Relaxed structures from a DFT study of these cases:
- MoO2Cl2 adsorbed on a full inhibitor layer of butanal (bound by butanal → C4H7O* + ½ H2; 6.1 per nm²) on bare Co(0001)
- the reaction [C4H7O]* + MoO2Cl2 → Cl* + [C4H7O]MoO2Cl* at a full inhibitor layer of butanal (bound by butanal → C4H7O* + ½ H2; 6.1 per nm²) on bare Co(0001)
- the reaction MoO2Cl2 → MoO2Cl* + Cl* at a full inhibitor layer of butanal (bound by butanal → C4H7O* + ½ H2; 6.1 per nm²) on bare Co(0001)
- the reaction MoO2Cl2 → MoOCl2* + O* at a full inhibitor layer of butanal (bound by butanal → C4H7O* + ½ H2; 6.1 per nm²) on bare Co(0001)
- MoO2Cl2 adsorbed on a full inhibitor layer of butanal (bound by butanal → C4H7O* + ½ H2; 6.1 per nm²), less one molecule per cell, on bare Co(0001)
- the reaction [C4H7O]* + MoO2Cl2 → Cl* + [C4H7O]MoO2Cl* at a full inhibitor layer of butanal (bound by butanal → C4H7O* + ½ H2; 6.1 per nm²), less one molecule per cell, on bare Co(0001)
- the reaction MoO2Cl2 → MoO2Cl2* (between the inhibitors) at a full inhibitor layer of butanal (bound by butanal → C4H7O* + ½ H2; 6.1 per nm²), less one molecule per cell, on bare Co(0001)

They can include metastable forms and reference structures, such as a clean host or a free molecule. Learned potentials proposed many of the starting structures, and made any amorphous part.

A slab (C36Cl2Co112H63MoO11, net moment 198.2 μB), relaxed in r2SCAN+rVV10 with the first 56 atoms held:
225
Lattice="13.0347 0 0 -6.5174 11.2884 0 0 0 30" pbc="T T F"
Co 3.724 0.537 6
Co 10.242 0.537 6
Co -0.466 1.344 6
Co 6.052 1.344 6
Co 1.862 2.15 6
Co 8.38 2.15 6
Co 4.19 2.957 6
Co 10.707 2.957 6
Co 0 3.763 6
Co 6.517 3.763 6
Co 2.328 4.569 6
Co 8.845 4.569 6
Co -1.862 5.375 6
Co 4.655 5.375 6
Co 0.465 6.182 6
Co 6.983 6.182 6
Co -3.724 6.988 6
Co 2.793 6.988 6
Co -1.397 7.794 6
Co 5.121 7.794 6
Co 0.931 8.601 6
Co 7.448 8.601 6
Co -3.259 9.407 6
Co 3.259 9.407 6
Co -0.931 10.213 6
Co 5.586 10.213 6
Co -5.121 11.02 6
Co 1.397 11.02 6
Co 5.121 0.269 8.001
Co 11.638 0.269 8.001
Co 0.931 1.075 8.001
Co 7.448 1.075 8.001
Co 3.259 1.881 8.001
Co 9.776 1.881 8.001
Co -0.931 2.688 8.001
Co 5.586 2.688 8.001
Co 1.397 3.494 8.001
Co 7.914 3.494 8.001
Co 3.724 4.3 8.001
Co 10.242 4.3 8.001
Co -0.465 5.107 8.001
Co 6.052 5.107 8.001
Co 1.862 5.913 8.001
Co 8.38 5.913 8.001
Co -2.328 6.719 8.001
Co 4.19 6.719 8.001
Co 0 7.526 8.001
Co 6.517 7.526 8.001
Co -4.19 8.332 8.001
Co 2.328 8.332 8.001
Co -1.862 9.138 8.001
Co 4.655 9.138 8.001
Co 0.466 9.945 8.001
Co 6.983 9.945 8.001
Co -3.724 10.751 8.001
Co 2.793 10.751 8.001
Co 10.25 0.522 10.038
Co 6.036 1.339 10.019
Co 1.88 2.162 10.048
Co 8.388 2.164 10.03
Co 4.655 5.366 10.027
Co -1.398 7.792 10.01
Co -3.245 9.391 10.041
Co 5.58 10.211 10.009
Co -5.103 11.019 10.022
Co 3.733 0.54 10.067
Co -0.468 1.334 10.059
Co 4.2 2.964 10.079
Co 10.718 2.961 10.051
Co 0.012 3.756 10.056
Co 6.516 3.766 10.068
Co 2.339 4.594 10.117
Co 8.866 4.581 10.056
Co -1.84 5.384 10.078
Co 0.484 6.194 10.097
Co 6.994 6.183 10.067
Co -3.708 6.997 10.096
Co 2.802 6.986 10.064
Co 5.139 7.796 10.063
Co 0.943 8.61 10.06
Co 7.45 8.6 10.071
Co 3.267 9.418 10.086
Co -0.916 10.21 10.078
Co 1.399 11.023 10.077
Co 0.933 1.065 11.922
Co 7.451 1.111 11.948
Co 9.774 1.859 11.929
Co -3.724 10.732 11.936
Co 11.629 0.22 12.01
Co -0.935 2.645 12.036
Co 5.632 2.649 12.025
Co 1.398 3.472 12.016
Co 7.917 3.494 11.954
Co 10.336 4.249 12.048
Co -0.43 5.058 12.03
Co 6.033 5.096 12.026
Co 8.38 5.911 12.017
Co 4.266 6.663 12.007
Co -0.052 7.562 11.992
Co -4.218 8.332 12.03
Co 2.322 8.331 11.988
Co -1.876 9.105 12.001
Co 4.666 9.096 12.041
Co 6.968 9.984 11.956
Co 5.13 0.243 12.061
Co 3.328 1.836 12.052
Co 3.729 4.24 12.079
Co 1.85 5.89 12.15
Co -2.327 6.67 12.078
Co 6.539 7.494 12.058
Co 0.483 9.932 12.056
Co 2.79 10.749 12.068
C 8.187 0.568 13.588
C 2.831 3.559 13.614
O 9.15 4.779 13.638
C -3.195 5.906 13.586
O 3.129 7.263 13.647
C 3.887 8.337 13.568
C 7.521 9.427 13.636
O 2.183 2.408 13.658
C 0.271 6.981 13.72
C -1.034 1.968 13.777
C 6.185 4.451 13.774
O 0.495 5.715 13.822
O 7.544 8.143 13.792
O 1.556 10.572 13.78
C -1.769 10.848 13.765
O 6.134 3.2 13.948
O 11.739 0.753 13.984
O -2.126 9.649 13.951
H 9.225 2.231 14.425
H -4.663 11.142 14.555
H -0.208 3.699 14.706
H 6.938 6.195 14.721
H -2.554 7.571 14.742
H 0.856 8.738 14.713
H 4.693 9.956 14.688
H 5.511 1.284 14.765
C 8.557 1.427 14.771
H 3.48 5.19 14.818
C 2.923 4.26 14.94
C -3.053 6.615 14.904
C 4.118 9.048 14.873
C -5.273 10.279 14.854
C 4.906 0.41 14.999
H 7.634 1.964 15.03
C -0.813 2.836 14.987
C 6.381 5.3 15.001
C 0.363 7.799 14.975
H 6.785 10.725 15.089
H 3.899 0.798 15.207
H -1.807 3.245 15.22
H 1.896 4.56 15.184
H 8.96 6.857 15.221
H -0.661 8.108 15.217
H 3.121 9.369 15.201
H 5.381 5.664 15.263
H 5.762 7.896 15.635
H 10.09 0.285 15.745
H -1.356 5.532 15.665
H 4.477 3.055 15.819
H -3.711 9.174 15.819
H 0.742 1.707 15.921
H 8.003 4.231 15.899
H 2.032 6.801 15.865
H -0.1 10.514 15.948
C 9.13 0.735 16.001
C -2.352 5.823 16.006
C 4.78 8.227 15.978
C 3.487 3.427 16.088
C -4.687 9.588 16.08
C -0.229 2.124 16.202
H 2.848 2.552 16.245
C 7.021 4.607 16.199
H 10.13 4.897 16.195
C 1.049 7.158 16.177
H 4.187 7.328 16.177
C -1.065 10.953 16.214
H 1.949 11.208 16.302
H 7.714 8.743 16.363
H 12.17 1.279 16.479
H 6.429 3.735 16.488
H 0.494 6.283 16.524
H -1.724 10.118 16.466
H 9.959 2.54 16.882
H 2.582 0.123 16.987
H 1.721 9.056 16.981
H 0.518 3.955 17.088
H 7.707 6.458 17.097
H -1.754 7.593 17.104
H 5.477 9.97 17.058
H 6.249 1.444 17.158
C 9.31 1.706 17.161
H 4.202 5.127 17.229
C -2.249 6.636 17.29
C 1.203 8.154 17.319
C 4.925 9.047 17.253
C -4.549 10.548 17.254
C 5.615 0.591 17.411
C -0.068 3.08 17.375
C 3.559 4.254 17.361
C 7.159 5.556 17.381
H 8.356 2.128 17.483
H 2.569 4.623 17.638
H -5.519 10.928 17.58
H 4.652 0.986 17.744
H -1.035 3.448 17.728
H -3.235 6.856 17.701
H 0.234 8.462 17.718
H 3.95 9.324 17.66
H 6.184 5.873 17.757
H 9.764 1.211 18.023
H -1.668 6.11 18.05
H 5.463 8.491 18.023
H 1.778 7.725 18.141
H -4.077 10.061 18.11
H 0.438 2.607 18.219
H 3.948 3.675 18.201
H 7.697 5.088 18.208
H 6.074 0.072 18.255
O 0.547 5.609 19.332
Cl 3.569 6.457 20.191
O 2.069 3.557 20.383
Mo 1.698 5.199 20.501
Cl 0.891 5.662 22.564

A slab (C36Cl2Co112H63MoO11, net moment 197.8 μB), relaxed in r2SCAN+rVV10 with the first 56 atoms held:
225
Lattice="13.0347 0 0 -6.5174 11.2884 0 0 0 30" pbc="T T F"
Co 3.724 0.537 6
Co 10.242 0.537 6
Co -0.466 1.344 6
Co 6.052 1.344 6
Co 1.862 2.15 6
Co 8.38 2.15 6
Co 4.19 2.957 6
Co 10.707 2.957 6
Co 0 3.763 6
Co 6.517 3.763 6
Co 2.328 4.569 6
Co 8.845 4.569 6
Co -1.862 5.375 6
Co 4.655 5.375 6
Co 0.465 6.182 6
Co 6.983 6.182 6
Co -3.724 6.988 6
Co 2.793 6.988 6
Co -1.397 7.794 6
Co 5.121 7.794 6
Co 0.931 8.601 6
Co 7.448 8.601 6
Co -3.259 9.407 6
Co 3.259 9.407 6
Co -0.931 10.213 6
Co 5.586 10.213 6
Co -5.121 11.02 6
Co 1.397 11.02 6
Co 5.121 0.269 8.001
Co 11.638 0.269 8.001
Co 0.931 1.075 8.001
Co 7.448 1.075 8.001
Co 3.259 1.881 8.001
Co 9.776 1.881 8.001
Co -0.931 2.688 8.001
Co 5.586 2.688 8.001
Co 1.397 3.494 8.001
Co 7.914 3.494 8.001
Co 3.724 4.3 8.001
Co 10.242 4.3 8.001
Co -0.465 5.107 8.001
Co 6.052 5.107 8.001
Co 1.862 5.913 8.001
Co 8.38 5.913 8.001
Co -2.328 6.719 8.001
Co 4.19 6.719 8.001
Co 0 7.526 8.001
Co 6.517 7.526 8.001
Co -4.19 8.332 8.001
Co 2.328 8.332 8.001
Co -1.862 9.138 8.001
Co 4.655 9.138 8.001
Co 0.466 9.945 8.001
Co 6.983 9.945 8.001
Co -3.724 10.751 8.001
Co 2.793 10.751 8.001
Co 10.248 0.519 10.034
Co 6.045 1.334 10.021
Co 1.883 2.162 10.049
Co 10.72 2.957 10.047
Co 4.649 5.365 10.016
Co -1.397 7.791 10.01
Co -3.245 9.39 10.04
Co 5.578 10.212 10.007
Co -5.103 11.021 10.02
Co 3.737 0.54 10.064
Co -0.467 1.334 10.06
Co 8.383 2.18 10.059
Co 4.203 2.968 10.074
Co 0.014 3.753 10.055
Co 6.535 3.773 10.084
Co 2.341 4.592 10.122
Co 8.861 4.573 10.065
Co -1.841 5.383 10.07
Co 0.483 6.19 10.095
Co 7.002 6.187 10.058
Co -3.706 6.999 10.095
Co 2.801 6.985 10.062
Co 5.141 7.795 10.059
Co 0.941 8.607 10.058
Co 7.452 8.601 10.072
Co 3.266 9.414 10.082
Co -0.916 10.207 10.074
Co 1.402 11.024 10.078
Co 0.936 1.068 11.92
Co 9.781 1.852 11.929
Co -3.724 10.733 11.932
Co 11.635 0.219 12.012
Co 7.458 1.092 11.964
Co -0.934 2.646 12.035
Co 5.629 2.635 12
Co 1.401 3.472 12.02
Co 10.324 4.243 12.025
Co -0.434 5.053 12.028
Co 6.011 5.13 11.995
Co 8.372 5.91 12
Co 4.256 6.668 12.002
Co -0.053 7.553 11.989
Co -4.218 8.336 12.04
Co 2.321 8.331 11.985
Co -1.875 9.103 12
Co 4.665 9.098 12.033
Co 6.97 9.986 11.951
Co 5.132 0.236 12.054
Co 3.337 1.834 12.052
Co 7.906 3.468 12.105
Co 3.736 4.236 12.092
Co 1.851 5.888 12.147
Co -2.331 6.667 12.072
Co 6.535 7.502 12.059
Co 0.487 9.924 12.054
Co 2.799 10.748 12.07
C 8.222 0.52 13.597
C 2.833 3.551 13.618
O 9.163 4.768 13.638
C -3.195 5.903 13.574
O 3.127 7.267 13.648
C 3.91 8.321 13.561
C 7.555 9.429 13.625
O 2.181 2.4 13.657
C 6.311 4.487 13.699
C 0.278 6.965 13.711
C -1.014 1.972 13.779
O 6.521 3.219 13.79
O 0.496 5.696 13.812
O 7.544 8.143 13.788
O 1.577 10.521 13.776
C -1.715 10.84 13.764
O 11.782 0.752 13.986
O -2.035 9.636 13.963
H 9.247 2.179 14.459
H -4.6 11.138 14.529
H 5.532 1.312 14.721
H -0.226 3.719 14.712
H -2.538 7.565 14.727
H 0.902 8.704 14.719
H 4.769 9.92 14.669
C 8.602 1.355 14.796
H 3.421 5.206 14.823
H 6.902 6.213 14.751
C -5.215 10.282 14.837
C 2.914 4.248 14.948
C -3.049 6.616 14.89
C 4.169 9.03 14.861
C 4.949 0.427 14.982
C -0.812 2.843 14.992
C 6.401 5.269 14.977
C 0.386 7.774 14.97
H 7.676 1.868 15.087
H -6.186 10.739 15.079
H 3.934 0.794 15.189
H -1.814 3.227 15.227
H 1.879 4.487 15.225
H 5.374 5.56 15.228
H 8.966 6.871 15.202
H -0.63 8.104 15.217
H 3.182 9.382 15.186
H 5.782 7.845 15.64
H 10.178 0.242 15.738
H -1.368 5.514 15.656
H 4.559 3.118 15.754
H 8.051 4.216 15.843
H 2.028 6.718 15.85
H -3.647 9.184 15.803
H 0.775 1.755 15.928
H -0.02 10.592 15.946
C 9.204 0.653 16.007
C -2.361 5.819 15.996
C 4.805 8.2 15.974
C 3.558 3.428 16.063
C -4.624 9.593 16.063
C -0.211 2.14 16.204
H 2.98 2.512 16.216
C 7.066 4.569 16.157
H 10.111 4.9 16.188
C 1.056 7.102 16.163
H 4.191 7.317 16.175
C -0.996 11.011 16.209
H 7.78 8.746 16.348
H 2.052 11.1 16.298
H 6.495 3.68 16.437
H 12.213 1.273 16.471
H 0.471 6.239 16.495
H -1.63 10.166 16.489
H 9.963 2.475 16.915
H 2.625 0.14 16.958
H 1.839 8.94 17.004
H 5.549 9.931 17.042
H 6.223 1.572 17.094
H 0.492 3.971 17.128
H 7.735 6.412 17.083
H -1.722 7.579 17.095
C 9.355 1.608 17.185
H 4.173 5.156 17.22
C 4.966 9.029 17.242
C -4.487 10.554 17.237
C -2.248 6.639 17.273
C 1.233 8.083 17.31
C 5.661 0.679 17.383
C -0.09 3.084 17.392
C 3.629 4.219 17.362
C 7.195 5.501 17.354
H 8.387 1.98 17.525
H 0.269 8.478 17.643
H 3.999 9.344 17.641
H -5.461 10.919 17.573
H 4.684 1.007 17.746
H -1.071 3.427 17.73
H 2.632 4.474 17.727
H 6.218 5.805 17.734
H -3.229 6.897 17.674
H 9.838 1.116 18.032
H -1.702 6.099 18.049
H 5.483 8.466 18.022
H 4.14 3.654 18.144
H -3.989 10.077 18.082
H 6.186 0.21 18.216
H 0.405 2.601 18.238
H 7.738 5.025 18.173
H 1.725 7.617 18.166
O -1.658 9.272 19.229
Cl 1.31 10.146 20.254
Mo -0.61 8.955 20.52
Cl -0.086 6.744 20.574
O -1.35 9.394 21.964

A slab (C36Co112H63O9, net moment 197.8 μB), relaxed in r2SCAN+rVV10 with the first 56 atoms held:
220
Lattice="13.0347 0 0 -6.5174 11.2884 0 0 0 25" pbc="T T F"
Co 3.724 0.537 6
Co 10.242 0.537 6
Co -0.466 1.344 6
Co 6.052 1.344 6
Co 1.862 2.15 6
Co 8.38 2.15 6
Co 4.19 2.957 6
Co 10.707 2.957 6
Co 0 3.763 6
Co 6.517 3.763 6
Co 2.328 4.569 6
Co 8.845 4.569 6
Co -1.862 5.375 6
Co 4.655 5.375 6
Co 0.465 6.182 6
Co 6.983 6.182 6
Co -3.724 6.988 6
Co 2.793 6.988 6
Co -1.397 7.794 6
Co 5.121 7.794 6
Co 0.931 8.601 6
Co 7.448 8.601 6
Co -3.259 9.407 6
Co 3.259 9.407 6
Co -0.931 10.213 6
Co 5.586 10.213 6
Co -5.121 11.02 6
Co 1.397 11.02 6
Co 5.121 0.269 8.001
Co 11.638 0.269 8.001
Co 0.931 1.075 8.001
Co 7.448 1.075 8.001
Co 3.259 1.881 8.001
Co 9.776 1.881 8.001
Co -0.931 2.688 8.001
Co 5.586 2.688 8.001
Co 1.397 3.494 8.001
Co 7.914 3.494 8.001
Co 3.724 4.3 8.001
Co 10.242 4.3 8.001
Co -0.465 5.107 8.001
Co 6.052 5.107 8.001
Co 1.862 5.913 8.001
Co 8.38 5.913 8.001
Co -2.328 6.719 8.001
Co 4.19 6.719 8.001
Co 0 7.526 8.001
Co 6.517 7.526 8.001
Co -4.19 8.332 8.001
Co 2.328 8.332 8.001
Co -1.862 9.138 8.001
Co 4.655 9.138 8.001
Co 0.466 9.945 8.001
Co 6.983 9.945 8.001
Co -3.724 10.751 8.001
Co 2.793 10.751 8.001
Co 10.261 0.545 10.038
Co 6.067 1.348 10.011
Co 0.004 3.763 10.005
Co 4.65 5.374 10.05
Co 7.01 6.194 10.009
Co 5.138 7.773 10.048
Co 0.905 8.599 9.998
Co 3.268 9.402 10.005
Co 1.385 11.016 10.044
Co 3.726 0.549 10.083
Co -0.465 1.337 10.06
Co 1.872 2.156 10.064
Co 8.376 2.164 10.066
Co 4.194 2.946 10.072
Co 10.721 2.971 10.056
Co 6.533 3.791 10.068
Co 2.326 4.576 10.092
Co 8.837 4.598 10.109
Co -1.861 5.389 10.074
Co 0.481 6.18 10.064
Co -3.712 7.013 10.135
Co 2.788 6.985 10.075
Co -1.407 7.788 10.086
Co 7.475 8.584 10.1
Co -3.262 9.397 10.096
Co -0.929 10.217 10.052
Co 5.593 10.211 10.068
Co -5.103 11.004 10.063
Co 2.308 8.372 11.931
Co 4.62 9.143 11.942
Co 2.798 10.745 11.883
Co 5.142 0.306 12.002
Co 7.456 0.998 12.02
Co 0.947 1.055 11.956
Co 9.786 1.859 11.962
Co 5.654 2.641 11.951
Co -0.904 2.659 12.017
Co 1.364 3.475 12.024
Co 10.256 4.238 11.996
Co 3.754 4.284 12.001
Co -0.449 5.076 12.004
Co 6.061 5.173 11.976
Co 4.19 6.704 12.038
Co 0.028 7.516 12.014
Co 6.463 7.513 12.006
Co -1.842 9.158 12.001
Co 0.483 9.906 12.006
Co 6.985 9.966 12
Co 11.686 0.249 12.08
Co 3.228 1.892 12.126
Co 7.926 3.396 12.127
Co 1.868 5.895 12.088
Co 8.355 5.95 12.088
Co -2.313 6.732 12.116
Co -3.712 10.797 12.056
Co -4.255 8.343 12.26
C 11.729 1.675 13.594
C -0.784 7.018 13.634
C 3.058 7.86 13.558
C -2.3 11.187 13.609
O 10.549 1.089 13.663
O 3.454 3.206 13.734
O 6.399 3.262 13.743
C 2.229 3.657 13.658
O 9.17 3.906 13.695
C 5.98 4.474 13.681
C 8.954 5.189 13.698
O -1.226 5.787 13.742
O 3.004 6.562 13.719
O -2.622 9.906 13.663
C 7.532 0.356 13.795
C 7.702 8.517 13.879
O 6.545 8.006 13.965
O 0.822 10.41 13.971
H 4.003 9.511 14.53
H 0.492 1.86 14.707
H -0.369 8.801 14.725
H 8.474 2.006 14.766
C 3.335 8.677 14.791
C 4.161 0.599 14.944
H 4.675 1.558 14.867
C -0.574 1.737 14.907
H 0.579 4.197 14.892
H 4.513 5.291 14.934
H -3.408 6.764 14.95
C -0.76 7.805 14.917
C 7.821 1.176 15.032
C 1.668 4.19 14.95
C 5.592 5.112 14.979
H 1.967 5.242 14.984
H 6.027 6.115 14.989
H 2.371 9.16 15.006
H 3.107 0.843 15.145
C 9.105 5.814 15.059
H -4.778 10.172 15.074
H -1.8 7.934 15.247
C -4.795 9.079 15.188
H 6.87 1.643 15.311
H -3.743 8.808 15.275
H 6.055 10.93 15.334
H -0.91 2.66 15.405
H 8.09 6.079 15.378
H 1.066 6.994 15.698
C 12.199 0.548 15.823
H -2.257 4.679 15.755
H 4.86 7.589 15.825
H -0.794 10.72 15.844
H 11.123 0.417 15.927
H 2.733 11.097 15.851
C 0.034 7.131 16.033
C 3.841 7.925 16.015
C 9.771 4.927 16.104
C -1.801 11.056 16.1
C 8.393 0.384 16.201
H 1.945 2.435 16.177
H 5.467 3.338 16.175
C 2.179 3.502 16.213
H 3.268 3.568 16.246
H 9.229 3.983 16.176
H 7.034 4.101 16.222
C 5.961 4.313 16.222
H -0.369 6.132 16.22
H 3.24 7.023 16.165
H -2.4 10.152 16.22
H 7.309 7.602 16.449
C 7.479 8.682 16.445
H 6.486 9.135 16.443
H 1.145 10.943 16.558
H 9.619 1.969 17.026
H 0.881 0.829 17.132
H 0.452 8.947 17.134
H 4.374 9.702 17.147
C -0.206 0.73 17.195
C 8.822 1.292 17.345
H 5.392 1.422 17.335
C 0.015 7.961 17.308
C 3.804 8.779 17.275
C 4.738 0.549 17.405
H -2.643 6.54 17.414
H 0.483 4.051 17.453
C 1.575 4.116 17.468
C 5.566 5.035 17.504
H 4.489 5.217 17.539
C -3.207 5.604 17.464
H 2.781 9.062 17.534
H 1.837 5.175 17.551
H 6.062 6.007 17.58
H 3.739 0.909 17.668
H -0.589 1.634 17.678
H 7.99 1.907 17.7
H -1.006 8.119 17.665
C -4.79 9.079 17.701
H -4.578 10.15 17.717
H 8.825 5.843 17.831
H -3.832 8.555 17.755
H 6.097 11.174 17.853
H 0.58 7.479 18.109
H 4.229 8.24 18.126
H 9.196 0.712 18.192
H -2.722 4.967 18.207
H -1.42 11.218 18.23
H 1.928 3.611 18.369
H 5.837 4.452 18.387
H 7.683 8.836 18.605

A slab (C36Cl2Co112H63MoO11, net moment 198.6 μB), relaxed in r2SCAN+rVV10 with the first 56 atoms held:
225
Lattice="13.0347 0 0 -6.5174 11.2884 0 0 0 30" pbc="T T F"
Co 3.724 0.537 6
Co 10.242 0.537 6
Co -0.466 1.344 6
Co 6.052 1.344 6
Co 1.862 2.15 6
Co 8.38 2.15 6
Co 4.19 2.957 6
Co 10.707 2.957 6
Co 0 3.763 6
Co 6.517 3.763 6
Co 2.328 4.569 6
Co 8.845 4.569 6
Co -1.862 5.375 6
Co 4.655 5.375 6
Co 0.465 6.182 6
Co 6.983 6.182 6
Co -3.724 6.988 6
Co 2.793 6.988 6
Co -1.397 7.794 6
Co 5.121 7.794 6
Co 0.931 8.601 6
Co 7.448 8.601 6
Co -3.259 9.407 6
Co 3.259 9.407 6
Co -0.931 10.213 6
Co 5.586 10.213 6
Co -5.121 11.02 6
Co 1.397 11.02 6
Co 5.121 0.269 8.001
Co 11.638 0.269 8.001
Co 0.931 1.075 8.001
Co 7.448 1.075 8.001
Co 3.259 1.881 8.001
Co 9.776 1.881 8.001
Co -0.931 2.688 8.001
Co 5.586 2.688 8.001
Co 1.397 3.494 8.001
Co 7.914 3.494 8.001
Co 3.724 4.3 8.001
Co 10.242 4.3 8.001
Co -0.465 5.107 8.001
Co 6.052 5.107 8.001
Co 1.862 5.913 8.001
Co 8.38 5.913 8.001
Co -2.328 6.719 8.001
Co 4.19 6.719 8.001
Co 0 7.526 8.001
Co 6.517 7.526 8.001
Co -4.19 8.332 8.001
Co 2.328 8.332 8.001
Co -1.862 9.138 8.001
Co 4.655 9.138 8.001
Co 0.466 9.945 8.001
Co 6.983 9.945 8.001
Co -3.724 10.751 8.001
Co 2.793 10.751 8.001
Co -0.503 1.329 10.029
Co 6.041 1.351 10.012
Co 1.868 2.163 10.019
Co 4.205 2.979 10.045
Co -1.842 5.354 10.03
Co 4.682 5.375 10.041
Co -3.71 6.986 10.041
Co -1.366 7.826 10.049
Co 5.139 7.794 10.024
Co 0.956 8.58 10.034
Co -3.226 9.402 10.038
Co -5.096 10.998 10.028
Co 3.736 0.542 10.063
Co 10.222 0.537 10.101
Co 8.378 2.167 10.061
Co 10.689 2.96 10.074
Co 0.013 3.762 10.059
Co 6.534 3.777 10.092
Co 2.338 4.564 10.066
Co 8.846 4.581 10.088
Co 0.456 6.182 10.078
Co 7.004 6.175 10.079
Co 2.807 7 10.061
Co 7.474 8.621 10.053
Co 3.25 9.418 10.111
Co -0.919 10.241 10.09
Co 5.597 10.219 10.104
Co 1.41 11.035 10.08
Co 0.881 1.122 11.863
Co 3.297 1.922 11.937
Co 1.84 5.924 11.947
Co -2.285 6.743 11.904
Co 4.23 6.698 11.95
Co 6.549 7.517 11.932
Co 7.375 1.082 11.985
Co 9.723 1.901 12.02
Co -0.954 2.725 11.974
Co 5.596 2.673 11.976
Co 7.936 3.487 12.049
Co 10.246 4.353 12.044
Co -0.487 5.064 12.038
Co -4.144 8.331 11.983
Co -1.855 9.14 12.041
Co 4.654 9.085 11.98
Co 0.475 9.816 11.957
Co -3.684 10.781 12.014
Co 5.111 0.287 12.105
Co 11.598 0.291 12.096
Co 1.422 3.49 12.062
Co 3.708 4.351 12.056
Co 6.008 5.055 12.137
Co 8.431 5.957 12.078
Co 0.014 7.487 12.092
Co 2.362 8.257 12.13
Co 7.021 9.93 12.092
Co 2.742 10.674 12.159
O -5.08 11.274 13.294
O 2.575 2.568 13.64
C 7.39 0.356 13.704
O 10.193 0.589 13.689
C 2.71 3.871 13.652
C 9.414 4.504 13.749
O 7.387 6.92 13.688
C 8.201 7.934 13.671
O 1.247 10.405 13.702
C -0.27 6.83 13.827
C 3.164 7.935 13.849
C -2.055 10.968 13.817
C 5.685 4.23 13.851
O 4.004 6.996 13.881
O -1.937 9.718 13.947
O 5.533 2.99 13.954
O 8.528 3.616 13.983
O -0.419 5.587 13.979
Cl 5.632 9.699 13.971
Mo 0.07 1.162 14.268
C 11.073 1.116 14.496
H -2.719 6.279 14.542
O 0.126 2.779 14.745
H 2.929 0.526 14.933
C 9.685 5.464 14.894
H 0.09 8.648 14.895
H -4.551 9.633 14.899
C 4.013 0.426 15.044
H 4.381 1.451 15.018
H 7.677 1.984 15.003
C 2.386 4.517 14.968
H 1.305 4.689 14.952
H 2.855 5.498 15.019
H 6.222 5.962 15.007
C -4.513 8.548 15.011
H 3.265 9.666 15.026
C 7.255 0.98 15.054
H 8.701 5.878 15.119
C -0.347 7.667 15.081
H 6.196 1.175 15.21
C 5.745 5 15.153
H -1.414 7.874 15.235
H -3.451 8.33 15.179
C 2.959 8.629 15.179
H 10.988 2.914 15.44
H 4.702 5.241 15.373
H 1.897 8.697 15.393
H 9.464 2.062 15.488
C 10.536 1.945 15.616
H -1.753 4.601 16.041
H 4.711 7.668 15.972
H 8.889 0.015 16.075
H 2.24 2.677 16.064
H 1.261 6.693 16.125
H 6.655 8.433 16.064
C 7.819 0.173 16.214
H 3.792 3.461 16.225
C 2.716 3.65 16.185
H 7.43 4.134 16.17
C -2.789 4.905 16.199
H 7.633 6.996 16.205
C 7.681 8.086 16.201
H 0.857 10.465 16.213
Cl 0.718 0.162 16.318
H 5.958 3.214 16.345
C 6.353 4.232 16.325
C 0.228 6.982 16.317
C 3.738 8.002 16.335
H -2.79 10.089 16.42
H -1.161 10.703 16.404
C -2.208 11.01 16.368
H 9.679 4.02 16.488
H -0.309 6.048 16.491
H 3.225 7.098 16.677
H 11.321 0.479 17.005
C 10.894 1.478 17.049
H -2.466 6.88 17.031
H -0.291 2.602 17.226
H 4.597 9.78 17.202
C -2.869 5.913 17.33
H 0.792 8.754 17.441
C 7.554 0.856 17.548
H 4.504 1.554 17.528
H 7.926 1.884 17.549
C 2.243 4.275 17.489
H 1.159 4.409 17.485
C 3.937 8.962 17.498
C 3.972 0.599 17.567
H 2.905 0.822 17.598
H 9.968 1.387 17.615
H 9.134 6.065 17.648
C 0.167 7.866 17.554
C -4.843 8.565 17.558
C 6.064 4.917 17.656
H 2.696 5.254 17.665
H 6.418 5.95 17.663
H -3.783 8.354 17.695
H -4.986 9.635 17.686
H 6.487 0.901 17.763
C -1.185 2.388 17.811
H -0.851 8.21 17.755
H 2.996 9.396 17.842
H 4.991 4.938 17.859
H -1.658 3.336 18.073
H -2.298 5.574 18.198
H 2.495 3.635 18.338
H 4.402 8.456 18.347
H 8.037 0.324 18.371
H 0.519 7.326 18.436
H 7.651 8.06 18.363
H 4.243 0.103 18.502
H 6.55 4.391 18.482
H -0.865 1.908 18.738
